DFT results

| Compound | Symmetry | Functional | Formation energy from the elements [eV/atom] |
|---|---|---|---|
| CuLiCl2 | C2/m | r²SCAN+rVV10 | -1.3 |
| Ni4Fe5Ge4 | P-43m | r²SCAN | -0.1 |